Simulation summary

Calculations on Co3PdSb8 (#10) with r²SCAN yield an ω_p of 3.41 eV, a Fermi-surface rms average of v_F of 6.04 ×10⁵ m/s, a resistivity–mean free path product (ρλ) of 26.0 ×10⁻¹⁶ Ω m², a minimum plasma energy ħω_p of 2.36 eV, a largest intraband plasma frequency of 4.61 eV and a product of bulk resistivity and mean free path (ρ_0λ) along the optimal axis of 14.4 ×10⁻¹⁶ Ω m².

With r²SCAN, we obtain for Ca2LaGa3 (#65) an ω_p of 3.79 eV, a Fermi-surface rms average of v_F of 5.69 ×10⁵ m/s, a resistivity–mean free path product (ρλ) of 20.6 ×10⁻¹⁶ Ω m², a minimum plasma energy ħω_p of 3.62 eV, a largest intraband plasma frequency of 3.93 eV and a product of bulk resistivity and mean free path (ρ_0λ) along the optimal axis of 19.2 ×10⁻¹⁶ Ω m².

With r2SCAN+rVV10, we obtain for Cu2As2Se5 (#12) an ω_p of 1.94 eV, a Fermi-surface rms average of v_F of 3.10 ×10⁵ m/s, a resistivity–mean free path product (ρλ) of 44.8 ×10⁻¹⁶ Ω m², a minimum plasma energy ħω_p of 0.94 eV, a largest intraband plasma frequency of 2.93 eV and a product of bulk resistivity and mean free path (ρ_0λ) along the optimal axis of 22.3 ×10⁻¹⁶ Ω m².

Calculations on Ca4Pd2N (#139) with r²SCAN yield an ω_p of 2.98 eV, a Fermi-surface rms average of v_F of 4.09 ×10⁵ m/s, a resistivity–mean free path product (ρλ) of 26.7 ×10⁻¹⁶ Ω m², a minimum plasma energy ħω_p of 2.21 eV, a largest intraband plasma frequency of 3.29 eV and a product of bulk resistivity and mean free path (ρ_0λ) along the optimal axis of 22.5 ×10⁻¹⁶ Ω m².

With r²SCAN, we obtain for ScTaCoRu (F-43m) an ω_p of 3.28 eV, a Fermi-surface rms average of v_F of 4.49 ×10⁵ m/s, a resistivity–mean free path product (ρλ) of 21.5 ×10⁻¹⁶ Ω m² and a spin polarization P of the electric current of 70 %.

With r²SCAN, we obtain for CaY3Ir (#11) an ω_p of 1.92 eV, a Fermi-surface rms average of v_F of 2.30 ×10⁵ m/s, a resistivity–mean free path product (ρλ) of 34.3 ×10⁻¹⁶ Ω m², a minimum plasma energy ħω_p of 1.48 eV, a largest intraband plasma frequency of 2.24 eV and a product of bulk resistivity and mean free path (ρ_0λ) along the optimal axis of 25.7 ×10⁻¹⁶ Ω m².

With r²SCAN, we obtain for MgCr4Se8 (#216) an ω_p of 0.68 eV, a Fermi-surface rms average of v_F of 1.75 ×10⁵ m/s, a resistivity–mean free path product (ρλ) of 262 ×10⁻¹⁶ Ω m² and a spin polarization P of the electric current of 86 %.

With r²SCAN, we obtain for CaNi2Al3 (P6/mmm) an ω_p of 4.97 eV, a Fermi-surface rms average of v_F of 4.83 ×10⁵ m/s, a resistivity–mean free path product (ρλ) of 11.5 ×10⁻¹⁶ Ω m², a minimum plasma energy ħω_p of 4.62 eV, a largest intraband plasma frequency of 5.61 eV and a product of bulk resistivity and mean free path (ρ_0λ) along the optimal axis of 10.3 ×10⁻¹⁶ Ω m².

Calculations on Ba4Pt3Ga (#25) with r²SCAN yield an ω_p of 2.60 eV, a Fermi-surface rms average of v_F of 4.20 ×10⁵ m/s, a resistivity–mean free path product (ρλ) of 33.5 ×10⁻¹⁶ Ω m², a minimum plasma energy ħω_p of 1.60 eV, a largest intraband plasma frequency of 3.28 eV and a product of bulk resistivity and mean free path (ρ_0λ) along the optimal axis of 23.1 ×10⁻¹⁶ Ω m².

Calculations on Sc8AsTe4Se3 (#166) with r²SCAN yield an ω_p of 2.84 eV, a Fermi-surface rms average of v_F of 3.90 ×10⁵ m/s, a resistivity–mean free path product (ρλ) of 25.9 ×10⁻¹⁶ Ω m², a minimum plasma energy ħω_p of 1.99 eV, a largest intraband plasma frequency of 3.19 eV and a product of bulk resistivity and mean free path (ρ_0λ) along the optimal axis of 21.0 ×10⁻¹⁶ Ω m².

Calculations on CrPdPt2 (#123) with r²SCAN yield an ω_p of 5.46 eV, a Fermi-surface rms average of v_F of 3.67 ×10⁵ m/s, a resistivity–mean free path product (ρλ) of 6.74 ×10⁻¹⁶ Ω m², a minimum plasma energy ħω_p of 5.38 eV, a largest intraband plasma frequency of 5.51 eV and a product of bulk resistivity and mean free path (ρ_0λ) along the optimal axis of 6.66 ×10⁻¹⁶ Ω m².

With r²SCAN, we obtain for Mg2CoRh5B2 (#127) an ω_p of 4.08 eV, a Fermi-surface rms average of v_F of 4.35 ×10⁵ m/s, a resistivity–mean free path product (ρλ) of 14.9 ×10⁻¹⁶ Ω m², a minimum plasma energy ħω_p of 2.70 eV, a largest intraband plasma frequency of 5.94 eV and a product of bulk resistivity and mean free path (ρ_0λ) along the optimal axis of 7.29 ×10⁻¹⁶ Ω m².

With r²SCAN, we obtain for Y8CN3S4 (#166) an ω_p of 4.37 eV, a Fermi-surface rms average of v_F of 6.86 ×10⁵ m/s, a resistivity–mean free path product (ρλ) of 18.4 ×10⁻¹⁶ Ω m², a minimum plasma energy ħω_p of 3.74 eV, a largest intraband plasma frequency of 4.66 eV and a product of bulk resistivity and mean free path (ρ_0λ) along the optimal axis of 16.4 ×10⁻¹⁶ Ω m².

With r2SCAN+U, we obtain for YCr2O6 (#162) an ω_p of 1.25 eV, a Fermi-surface rms average of v_F of 1.56 ×10⁵ m/s, a resistivity–mean free path product (ρλ) of 50.6 ×10⁻¹⁶ Ω m², a minimum plasma energy ħω_p of 1.06 eV, a largest intraband plasma frequency of 1.56 eV and a product of bulk resistivity and mean free path (ρ_0λ) along the optimal axis of 34.0 ×10⁻¹⁶ Ω m².

Calculations on CaIrP (#198) with r²SCAN yield an ω_p of 2.68 eV, a Fermi-surface rms average of v_F of 5.29 ×10⁵ m/s and a resistivity–mean free path product (ρλ) of 36.5 ×10⁻¹⁶ Ω m².

With r²SCAN, we obtain for IrZnGe (#129) an ω_p of 4.87 eV, a Fermi-surface rms average of v_F of 6.91 ×10⁵ m/s, a resistivity–mean free path product (ρλ) of 14.8 ×10⁻¹⁶ Ω m², a minimum plasma energy ħω_p of 4.28 eV, a largest intraband plasma frequency of 5.14 eV and a product of bulk resistivity and mean free path (ρ_0λ) along the optimal axis of 13.6 ×10⁻¹⁶ Ω m².